{"formula": "SnWPt2S4Se4", "sg": "C2/m, No. 12", "xc": "vdW-DF-cx", "remark": "doubtful: it includes the strain energy of another functional's geometry", "E_mix (ref. SnPtS2Se2 and WPtS2Se2, both P-3m1) [meV atom⁻¹]": -23.65}